Compound & Space group & System & Theory & Remark & Result \\
\hline
vacant Ca site on the Ca-terminated (100) facet of Al$_{2}$Ca in the C15 structure & - & most stable termination, unreconstructed & RPBE + transition-state theory with r²SCAN vibrations & the same calculation in r2SCAN missed its lab check on pure metals' adatoms; this ideal face wouldn't be stable in equilibrium & base-10 logarithm of the defect's surface diffusion coefficient in cm²/s along the faster of two perpendicular axes at 300 °C -12.5 \\
RhSi & Pnma & Si on Rh's site paired with one Rh vacancy & RPBE + transition-state theory with r²SCAN vibrations & the same calculation in r2SCAN missed its lab check on diffusion in compounds; a lower path may exist & log10 of the defect diffusion coefficient along the a axis in cm²/s at 300 °C -23.9 \\
the Rh adatom on Al/Rh-terminated CsCl-type RhAl(211) & - & ideal cut & r²SCAN + transition-state theory with r²SCAN vibrations & this method missed its lab check on pure metals' adatoms; uses lower magnetic states in which it wasn't relaxed; this ideal face wouldn't be stable in equilibrium & log10 of the defect diffusion coefficient along [01-1] in cm²/s at 300 °C -19.9; log10 of the mass-transfer surface diffusivity δ$_{s}$·D$_{s}$ in cm^3/s along [01-1] at 100 °C, stoichiometric composition -52.9; log10 of the mass-transfer surface diffusivity δ$_{s}$·D$_{s}$ in cm^3/s along [01-1] at 300 °C, stoichiometric composition -37.3; log10 of the mass-transfer surface diffusivity δ$_{s}$·D$_{s}$ in cm^3/s along [01-1] at 400 °C, stoichiometric composition -33.0 \\
the Ti adatom on Si-terminated C49 TiSi2(021) & - & ideal cut & RPBE + transition-state theory with r²SCAN vibrations & the same calculation in r2SCAN missed its lab check on pure metals' adatoms; a lower path may exist; uses lower magnetic states in which it wasn't relaxed; another, rearranged cut of this plane is lower; this ideal face wouldn't be stable in equilibrium & log10 D$_{defect}$ (cm²/s) at 300 °C, ⊥ [100] -15.5; log10 surface mass diffusivity δD [cm³/s], stoichiometric crystal, across [100], 100 °C -48.4; log10 surface mass diffusivity δD [cm³/s], stoichiometric crystal, across [100], 300 °C -34.6; log10 surface mass diffusivity δD [cm³/s], stoichiometric crystal, across [100], 400 °C -30.8 \\
Pd vacancy on the Pd/Si-terminated (10-10) surface of Fe$_{2}$P-type Pd$_{2}$Si & - & most stable termination, unreconstructed & r²SCAN + transition-state theory with r²SCAN vibrations & this method missed its lab check on pure metals' adatoms; the vibrations may not be converged with the k-points; a lower path may exist; the crystal distorts easily, so it may depend on the cell; may be far off, as the crystal is nearly unstable & log10 D$_{defect}$ (cm²/s) at 300 °C, ⊥ [001] -13.2; log10 surface mass diffusivity δD [cm³/s], stoichiometric crystal, across [001], 100 °C -34.1; log10 surface mass diffusivity δD [cm³/s], stoichiometric crystal, across [001], 300 °C -25.7; log10 surface mass diffusivity δD [cm³/s], stoichiometric crystal, across [001], 400 °C -23.4 \\
Al_ad on Al-terminated NiAl(111) (CsCl type) & - & most stable termination, unreconstructed & RPBE + transition-state theory with r²SCAN vibrations & the same calculation in r2SCAN missed its lab check on pure metals' adatoms; this ideal face wouldn't be stable in equilibrium & lg D$_{defect}$ (D in cm²/s, 300 °C) -7.4; base-10 logarithm of the surface mass-transport coefficient δD in cm³ s⁻¹ at 100 °C, stoichiometric material -23.4; base-10 logarithm of the surface mass-transport coefficient δD in cm³ s⁻¹ at 300 °C, stoichiometric material -18.4; base-10 logarithm of the surface mass-transport coefficient δD in cm³ s⁻¹ at 400 °C, stoichiometric material -17.0 \\
Al vacancy on the Al/Ru-terminated (112) surface of Os$_{2}$Al$_{3}$-type Ru$_{2}$Al$_{3}$ & - & most stable termination, unreconstructed & RPBE + transition-state theory with r²SCAN vibrations & the same calculation in r2SCAN missed its lab check on pure metals' adatoms; this ideal face wouldn't be stable in equilibrium; uses lower magnetic states in which it wasn't relaxed & log10 of the defect diffusion coefficient along [-110] in cm²/s at 300 °C -10.1; log10 of the mass-transfer surface diffusivity δ$_{s}$·D$_{s}$ in cm^3/s along [-110] at 100 °C, stoichiometric composition -35.4; log10 of the mass-transfer surface diffusivity δ$_{s}$·D$_{s}$ in cm^3/s along [-110] at 300 °C, stoichiometric composition -26.6; log10 of the mass-transfer surface diffusivity δ$_{s}$·D$_{s}$ in cm^3/s along [-110] at 400 °C, stoichiometric composition -24.2 \\
tantalum trialuminide & I4/mmm, #139 & tantalum self-interstitial, Al3Ti-type structure & r²SCAN + transition-state theory with r²SCAN vibrations & this method missed its lab check on diffusion in compounds; its lowest form is Ta on Al's site plus Al interstitial & log10 of the defect diffusion coefficient along the c axis in cm²/s at 300 °C -22.4 \\
silicon vacancy at the silicon/zirconium-terminated (001) face of ZrSi$_{2}$ in the C49 structure & - & unreconstructed & r²SCAN + transition-state theory with r²SCAN vibrations & this method missed its lab check on pure metals' adatoms; a lower path may exist; this ideal face wouldn't be stable in equilibrium & log10 D$_{defect}$ (cm²/s) at 300 °C, ⊥ [100] -22.8; log10 surface mass diffusivity δD [cm³/s], stoichiometric crystal, across [100], 100 °C -54.8; log10 surface mass diffusivity δD [cm³/s], stoichiometric crystal, across [100], 300 °C -38.7; log10 surface mass diffusivity δD [cm³/s], stoichiometric crystal, across [100], 400 °C -34.2 \\
the Cu adatom on Al-terminated C2/m CuAl(11-1) & - & top atoms shifted to the lowest form found in the cut's own cell, cell with β = 125° & r²SCAN + transition-state theory with r²SCAN vibrations & this method missed its lab check on pure metals' adatoms; another, rearranged cut of this plane is lower; this form of the face wouldn't be stable in equilibrium & log10 D$_{defect}$ (cm²/s) at 300 °C, ⊥ [1-10] -11.4; log10 surface mass diffusivity δD [cm³/s], stoichiometric crystal, across [1-10], 100 °C -30.1; log10 surface mass diffusivity δD [cm³/s], stoichiometric crystal, across [1-10], 300 °C -23.0; log10 surface mass diffusivity δD [cm³/s], stoichiometric crystal, across [1-10], 400 °C -21.1 \\
Al surface vacancy on CsCl-structured ScAl(100) with Al termination & - & most stable termination, unreconstructed & PBEsol + transition-state theory with r²SCAN vibrations & the same calculation in r2SCAN missed its lab check on pure metals' adatoms & lg D$_{defect}$ (D in cm²/s, 300 °C) -12.5; base-10 logarithm of the surface mass-transport coefficient δD in cm³ s⁻¹ at 100 °C, stoichiometric material -33.0; base-10 logarithm of the surface mass-transport coefficient δD in cm³ s⁻¹ at 300 °C, stoichiometric material -24.5; base-10 logarithm of the surface mass-transport coefficient δD in cm³ s⁻¹ at 400 °C, stoichiometric material -22.1 \\
the Al adatom on Al-terminated L12 Al3Sc(110) & - & ideal cut, lowest-energy termination & PBEsol + transition-state theory with r²SCAN vibrations & the same calculation in r2SCAN missed its lab check on pure metals' adatoms & log10 of the defect diffusion coefficient along [001] in cm²/s at 300 °C -9.2; log10 of the mass-transfer surface diffusivity δ$_{s}$·D$_{s}$ in cm^3/s along [001] at 100 °C, stoichiometric composition -24.1; log10 of the mass-transfer surface diffusivity δ$_{s}$·D$_{s}$ in cm^3/s along [001] at 300 °C, stoichiometric composition -18.8; log10 of the mass-transfer surface diffusivity δ$_{s}$·D$_{s}$ in cm^3/s along [001] at 400 °C, stoichiometric composition -17.4 \\
the Al vacancy on fcc Al(311) & - & ideal cut & RPBE + transition-state theory with r²SCAN vibrations & the same calculation in r2SCAN missed its lab check on pure metals' adatoms & log10 D$_{defect}$ (cm²/s) at 300 °C, ⊥ [0-11] -6.8; log10 of the surface diffusivity δD_s perpendicular to [0-11] in cm³/s at 100 °C -20.9; log10 of the surface diffusivity δD_s perpendicular to [0-11] in cm³/s at 300 °C -16.4; log10 of the surface diffusivity δD_s perpendicular to [0-11] in cm³/s at 400 °C -15.2 \\
Rh2Si & Pnma & Rh on Si's site paired with one Si vacancy & PBEsol + transition-state theory with r²SCAN vibrations & the same calculation in r2SCAN missed its lab check on diffusion in compounds; a lower path may exist & log10 of the defect diffusion coefficient along the c axis in cm²/s at 300 °C -27.1 \\
Ni2Si & Pnma & interstitial Si & r²SCAN + transition-state theory with r²SCAN vibrations & this method missed its lab check on diffusion in compounds; its lowest form is Si on Ni's site plus Ni interstitial & log10 of the defect diffusion coefficient along the b axis in cm²/s at 300 °C -8.8 \\
single Si vacancy at the mixed Hf/Si-terminated HfSi(110) surface (FeB type) & - & unreconstructed & r²SCAN + transition-state theory with r²SCAN vibrations & this method missed its lab check on pure metals' adatoms; a lower path may exist; uses lower magnetic states in which it wasn't relaxed; another, rearranged cut of this plane is lower; this ideal face wouldn't be stable in equilibrium & log10 of the defect diffusion coefficient along [001] in cm²/s at 300 °C -23.3; log10 of the mass-transfer surface diffusivity δ$_{s}$·D$_{s}$ in cm^3/s along [001] at 100 °C, stoichiometric composition -73.2; log10 of the mass-transfer surface diffusivity δ$_{s}$·D$_{s}$ in cm^3/s along [001] at 300 °C, stoichiometric composition -50.5; log10 of the mass-transfer surface diffusivity δ$_{s}$·D$_{s}$ in cm^3/s along [001] at 400 °C, stoichiometric composition -44.2 \\
LaSi2 & I41/amd & La vacancy & r²SCAN + transition-state theory with r²SCAN vibrations & this method missed its lab check on diffusion in compounds; a lower path may exist & log10 of the basal-plane defect diffusion coefficient in cm²/s at 300 °C -29.0 \\
OsSi & Pm-3m & Si on Os's site paired with one Os vacancy & r²SCAN + transition-state theory with r²SCAN vibrations & this method missed its lab check on diffusion in compounds; its lowest form is 2 × Os vacancy plus Si interstitial; uses lower magnetic states in which it wasn't relaxed & base-10 logarithm of the defect diffusivity in cm²/s at 300 °C -28.7 \\
LiAl & Fd-3m & Li-Al divacancy & RPBE + transition-state theory with r²SCAN vibrations & the same calculation in r2SCAN missed its lab check on diffusion in compounds; its lowest form is 2 × Li vacancy plus Li on Al's site; a lower path may exist & base-10 logarithm of the defect diffusivity in cm²/s at 300 °C -12.0 \\
Al3Hf & I4/mmm & Al-Hf divacancy, D022 structure & r²SCAN + transition-state theory with r²SCAN vibrations & this method missed its lab check on diffusion in compounds & log10 of the basal-plane defect diffusion coefficient in cm²/s at 300 °C -15.6 \\
ZrAl & Cmcm, #63 & Zr_Al–V_Al defect complex & RPBE + transition-state theory with r²SCAN vibrations & the same calculation in r2SCAN missed its lab check on diffusion in compounds & log10 of the defect diffusion coefficient along the c axis in cm²/s at 300 °C -10.9 \\
Al adatom on the P21/m AuAl(10-1) slab terminated by a plane of Al and Au atoms & - & lowest-energy termination of the ideal cut, indices refer to the β = 92° cell & PBEsol + transition-state theory with r²SCAN vibrations & the same calculation in r2SCAN missed its lab check on pure metals' adatoms; a lower path may exist; may depend on the cell's size; this ideal face wouldn't be stable in equilibrium & log10 D$_{defect}$ (cm²/s) at 300 °C, ⊥ [010] -11.0 \\
adatom of silicon on the CrB-type LuSi(001) surface terminated by both Lu and Si atoms & - & unreconstructed & r²SCAN + transition-state theory with r²SCAN vibrations & this method missed its lab check on pure metals' adatoms; this ideal face wouldn't be stable in equilibrium & log10 of the defect diffusion coefficient along [100] in cm²/s at 300 °C -15.1 \\
Ni adatom on Ni/Si-terminated fluorite NiSi2(110) & - & unreconstructed & r²SCAN + transition-state theory with r²SCAN vibrations & this method missed its lab check on pure metals' adatoms; this ideal face wouldn't be stable in equilibrium & log10 of the defect diffusion coefficient along [-110] in cm²/s at 300 °C -13.9 \\